Computed values

r²SCAN+rVV10 gives the etch step *Hf + *OH + HCl(g) → *Hf-Cl + H2O(g) (HCl turning OH into H2O; once the site has reacted with 1 HCl) on adsorbate-free m-HfO2(-111) (lateral cell area of 1.31 nm²) (remark: other bonds change too) a ZPVE correction to ΔE_rxn (separated products relative to separated reactants) of 0.04 eV.

r²SCAN+rVV10 predicts that the etch step (*Si)SiF3 + F2(g) → *SiF + SiF4(g) (F2 breaking the last Si-Si back bond; once the site has reacted with 2 HF) on Si(111), with one H on each top Si atom (1.15 nm² cell) has a ZPVE correction to ΔE_rxn (separated products relative to separated reactants) of 0.06 eV.

r²SCAN+rVV10 predicts that the reaction Hf-N + HF → Hf-F + H-N of one molecule with one Hf-N bond in a-Hf2Si2O5N2 (a 2 Å bond chosen as representative, with 5 O and 1 N on the attacked Hf and 2 Si and 1 Hf on the leaving N, whose other bonds make 100° and 139° with it) (remark: a learned potential made the glass; other bonds change too; the molecule splits at another bond first; the attacked bond doesn't fully break) has a ZPE correction to the reaction energy (from the gas-phase molecule and pristine glass) of 0.13 eV.

r²SCAN+rVV10 predicts that the reaction Ge2H5* → GeH* + GeH4(g) (elimination from an adsorbed fragment; the group's GeH3 leaves with one of its own H atoms) at the two atoms of one dimer (Ge-Ge2H5 and Ge-H) on otherwise H-terminated Si(001)-(2×1) (2.36 nm² slab cell) has a zero-point energy correction to the reaction energy to the separated products of -0.06 eV.

r²SCAN+rVV10 gives the reaction HCl(g) → Cl* + H* (dissociative adsorption; Cl goes to the Ga adatom and H to the N rest atom) at an adatom and the nearest rest atom (bare Ga and bare N) on clean GaN(000-1)-2×2 with Ga adatoms (1.05 nm² cell) a ZPE correction to the reaction energy, separated reactants → product of 0.18 eV.

r²SCAN+rVV10 gives the reaction O-H* + O-HfCl3* → (O)2HfCl2* + HCl (later ligand exchange; following O-H* + HfCl4 → O-HfCl3* + HCl; the grafted Hf is bonded to two O and one OH of the surface) on hydroxylated monoclinic ZrO2(-111), with 4.5 bridging OH per nm² (1.33 nm² cell) a zero-point energy correction to the reaction energy to the separated products of -0.16 eV.

r²SCAN+rVV10 predicts that the reaction O-H* + O-SiH3* → (O)2SiH2* + H2 (later ligand exchange; following O-H* + SiH3(NiPr2) → O-SiH3* + HNiPr2; the grafted Si is bonded to one O of the surface) on amorphous InGaZnO4 with 6.9 OH/nm² (1.16 nm² slab cell) (remark: may be largely strain; one patch of a glass that a learned potential made) has a zero-point energy correction to the reaction energy to the separated products of -0.18 eV.

r²SCAN+rVV10 gives the reaction SiH2(g) + H* → SiH3* (insertion in a surface bond) at a surface Ge atom on hydrogen-terminated Ge(111) surface (1.25 nm² slab cell) (remark: a structure isn't fully relaxed) a ZPE correction to the reaction energy, separated reactants → product of 0.16 eV.

r²SCAN+rVV10 gives the reaction B-N + HF → B-F + H-N of one molecule with one B-N bond in amorphous sp²-bonded BN (at one 1.46 Å bond picked for a low transition state, with the attacked B bonded to 3 N, and the leaving N to 3 B at angles of 95° and 139° to the bond) (remark: the glass is a bond-switching model; other bonds change too) a ZPE correction to the reaction energy (from the gas-phase molecule and pristine glass) of 0.17 eV.

r²SCAN+rVV10 gives the reaction Si-H + H2 → Si-H + H2 of one molecule with one Si-H bond in hydrogenated amorphous silicon, with 10% H (modelled as H12Si108) (at one 1.5 Å bond picked as typical, with the attacked Si bonded to H at 1.50, Si at 2.33, Si at 2.35 and Si at 2.48 Å, and the leaving H to 1 Si) (remark: a learned potential made the glass; some cells of the glass have a lower form; an exchange, so it measures only a rearrangement of the glass) a reaction zero-point correction ΔZPE (vs. free gas and empty glass, by-product outgassed) of 0.00 eV.

r²SCAN+rVV10 gives the reaction Y-O + HF → Y-F + H-O of one molecule with one Y-O bond in a-Y2Si2O7 (one typical site with d(Y–O) = 2.44 Å, CN(attacked Y) = 7 O, CN(leaving O) = 1 Si + 2 Y, angles at O = 102° and 136° to this bond) (remark: a learned potential made the glass; other bonds change too; the molecule falls apart with no barrier) a ZPE correction to the reaction energy (from the gas-phase molecule and pristine glass) of 0.11 eV.

r²SCAN+rVV10 gives the etch step *ReF4 + *F → ReF5(g) (the Re is an adatom, and takes F from the terrace) on Re(0001) with 1.0 F/nm² on the terrace (lateral cell area of 1.05 nm²) (remark: the open-shell product is less sure) a zero-point correction to the reaction energy to the separated products of -0.01 eV.

r²SCAN+rVV10 predicts that the reaction Cl* + H* → HCl(g) (recombinative desorption) at neighbouring atoms of two dimers in one row (Si-Cl and Si-H) on otherwise clean Si0.25Ge0.75(001)-(2×1) strained to the Si lattice constant (−3.0%) (2.36 nm² slab cell) (remark: a state with two lone dangling bonds may have a lower, spin-polarized form; one random arrangement of the alloy) has a zero-point energy correction to the reaction energy to the separated products of -0.08 eV.

r²SCAN+rVV10 predicts that the etch step HCl(g) → Cl (on 3 Rh) + H (on 3 Rh) (HCl breaking its H-Cl bond) on clean (111) surface of rhodium (lateral cell area of 0.99 nm²) (remark: r2SCAN+rVV10's magnetism here may be an artefact) has a ZPE correction to the reaction energy (separated reactants → product) of 0.01 eV.

r²SCAN+rVV10 predicts that the etch step (*N)SiF3 + *Si-F → *N-*Si + SiF4(g), where the two that stay were already bonded before the step (SiF4 leaving, with a neighbour's F; once the site has reacted with 2 HF) on β-Si3N4(0001) surface terminated with 6.0 F and 6.0 NH per nm² (lateral cell area of 1.50 nm²) has a zero-point correction to the reaction energy to the separated products of -0.05 eV.

r²SCAN+rVV10 predicts that the reaction C2H4(g) → C2H4* (addition to dangling bonds; one C atom bonds to each site) at two top atoms that surface each other across a trough (bare Si and bare C) on otherwise H-covered (11-20) surface of 4H-SiC (1.07 nm² slab cell) has a ZPE correction to the reaction energy, separated reactants → product of 0.19 eV.